Computed values

Q: What does r²SCAN give for PdCoNiAuIn6 [Pm]?
A: The mean interatomic distance between nickel and its 11 nearest neighbouring atoms is 2.827 Å and the mean interatomic distance between cobalt and its 11 nearest neighbouring atoms is 2.832 Å.

Q: What does r²SCAN give for Pt4NiCo3Fe4 [#44]?
A: The mean interatomic distance between nickel and its 11 nearest neighbouring atoms is 2.609 Å.

Task: estimate the r²SCAN result for Pt4Ni3CoFe4 [#44].
Answer: mean interatomic distance between nickel and its 11 nearest neighbouring atoms 2.606 Å

Q: What does r²SCAN give for Ni2CoTi3 [#71]?
A: The mean interatomic distance between nickel and its 11 nearest neighbouring atoms is 2.639 Å.